α-quartz silicon(IV) oxide [P3_221], substitutional Sb impurity at the Si site (Sb_Si), charge 0, spin 1/2, about C1 symmetry, nucleus: O with 1 Si at 1.62 Å and 1 Sb at 1.90 Å, 1.9 Å from the atom with the most spin by HSE06 → p-projected spin magnetization within the atom's PAW sphere 0.033 electrons
formation of the NH3⁺/GeF4⁻ ion pair in electron collisions with free GeF4(NH3) molecules by r2SCAN-D4//ωB97X-D3(BJ) (remark: not checked against measurements) → minimum energy thermochemically required for the reaction at 0 K 9.15 eV
tailed-C7 adsorbed on Ru(0001), tailed-C7: a ring of six bare carbon atoms with a seventh on it by r2SCAN+rVV10//rev-vdW-DF2 (remark: the same calculation in rev-vdW-DF2 missed its lab check) → formation energy (reference species: CH4(g), H2(g)) 13.04 eV
an isolated pair of neutral Tl and Bi atoms, lowest electronic state found, spin-unrestricted by scalar-relativistic r2SCAN → ⟨S^2⟩ at 1.6 Å separation 0.00, ⟨S^2⟩ at 1.8 Å separation 0.00, ⟨S^2⟩ at 2 Å separation 0.00, ⟨S^2⟩ at 2.2 Å separation 2.01, ⟨S^2⟩ at 2.4 Å separation 2.01, ⟨S^2⟩ at 2.6 Å separation 2.01
non-crystalline Ga-Zn oxide of metal composition Ga:Zn = 1:5, Zn atom (neighbours O at 1.93, 2.06 and 2.10 Å; nearest metal Zn at 2.90 Å; 1.84 Å from the defect) with the most spin in its sphere at an O vacancy (charge +1; the missing O was bonded to 4 Zn; nearest metals Zn at 1.8 Å, Zn at 2.3 Å, Zn at 2.5 Å, Zn at 2.7 Å and Zn at 3.1 Å) by LAK on r2SCAN geometries (remark: a learned potential made the glass; it may ionize in a larger cell; this form is never the stable one in HSE06) → s-channel spin population in the atom's projector augmented-wave sphere 0.124 electrons, p-projected spin density integrated over the atomic PAW sphere 0.064 electrons, d-orbital spin population in the atom's PAW sphere -0.011 electrons
B3 aluminium arsenide, substitutional Mg impurity at the Al site (Mg_Al), net charge -1 e by PBEsol → magnesium–arsenic distance for the 4 closest arsenic neighbors 2.55 angstrom, stretching force constant between magnesium and each of its 4 nearest arsenic atoms 4.7 eV/Å²
the gas-phase dissociation SnF3Br → SnF3 + Br by CCSD(T)//ωB97X-D3(BJ) (remark: not checked against measurements) → bond strength (BDE, 0 K) 3.11 eV
amorphous In-Ga-Zn oxide (In:Ga:Zn = 4:2:3), O atom (neighbours Zn at 2.02 Å (which has 4 O), Zn at 2.04 Å (5 O), In at 2.09 Å (5 O), In at 2.25 Å (6 O); 3.93 Å from the defect) at interstitial H (charge -1; as H on metal; nearest metals In at 1.8 Å, Ga at 2.3 Å, Ga at 2.7 Å, Zn at 2.8 Å and Zn at 3.0 Å) by r2SCAN (remark: such values missed their lab check; a learned potential made the glass; usually not the lowest form at this charge) → C_Q (e²qQ/h) of ¹⁷O -3.40 MHz, quadrupolar asymmetry 0.42
bare anatase TiO2(001) surface, etch step HBr(g) → Br (on 1 Ti) + H (on 1 O) (HBr splitting its H-Br bond, starting over Ti and O), surface unit cell of 1.28 nm² by rev-vdW-DF2//r2SCAN+rVV10 (remark: not checked against measurements) → E(product) − E(separated reactants) -2.02 eV
monoclinic ZrO2 [P21/c], La on Zr's site, charge 0, spin 1/2, about C1 symmetry, nucleus: Zr with 7 O at 2.06 to 2.26 Å, 6.83 Å from the atom with the most spin by PBEsol on HSE06 geometries (remark: a lower, rearranged state exists; the isotropic part is numerically unsure by about 3 MHz; the isotropic part lacks core polarization) → isotropic hyperfine parameter a for zirconium-91 -2.34 MHz
tetragonal-phase (P4mm) BaTiO3(001) with SrO-terminated SrRuO3(001) top and bottom contacts shorted together, 17 cation planes thick, ending in TiO2, cubic perovskite SrRuO3 strained to fit the film, abrupt single-domain model, with Hf in place of all the outermost cations at its top interface, polarized toward the top interface by LDA on r2SCAN+rVV10 geometries (remark: not checked against measurements; a band edge may be pinned at the Fermi level) → top-contact Schottky barrier for electrons minus that of the stoichiometric contact -0.05 eV
TiSi [Pnma], interstitial O, most stable site, O next to 1 Si and 3 Ti, O taken from O2 gas by r2SCAN (remark: not checked against measurements) → solution energy E_sol excluding zero-point energy -1.31 eV, solution energy E_sol including zero-point energy -1.27 eV
CH4 adsorbed on β-Si3N4(0001) with 6.0 NH2 and 6.0 NH per nm², coverage 0.67 per nm², intact by RPA@PBEsol//r2SCAN+rVV10 (remark: not checked against measurements) → adsorption energy, defined as E(adsorbate/surface) − E(surface) − E(free adsorbate) -0.08 eV
indium gallium zinc oxide [P2/m], defect pair of a F interstitial and a substitutional F impurity at the O site (F_i–F_O), Ga and Zn ordered in rows, charge +1, spin 1/2, on the O site with 2 Ga and 2 Zn at a mean 1.99 Å, about C1 symmetry, nucleus: O with 1 Ga at 1.81 Å and 2 Zn at 2.11 to 2.13 Å, with the most spin by r2SCAN on HSE06 geometries (remark: in a test radical the isotropic part was over 25% off the all-electron value) → isotropic ¹⁷O hyperfine constant A_iso -72.5 MHz, ¹⁷O anisotropic hfi parameter (A∥ − a)/2 -73.3 MHz
polar orthorhombic HfO2 (space group Pca2_1) with 6.25% of the cations replaced by Al and 6.25% by Ta, 0 GPa, Hf28Al2Ta2O64 quasirandom supercell, single configuration by HSE06 (remark: not checked against measurements) → tr(ε∞)/3 4.41
W(CO)4 adsorbed on W(110) by rev-vdW-DF2 → shortest tungsten-tungsten bond from adsorbate to surface 2.59 angstrom, shortest interfacial C–W bond, adsorbate C to surface W 2.05 angstrom, shortest interfacial O–W bond, adsorbate O to surface W 2.06 angstrom, largest W-C bond length inside the adsorbate 2.50 angstrom, largest C-O bond length inside the adsorbate 1.37 angstrom, W–O bond distance in the adsorbate 2.14 angstrom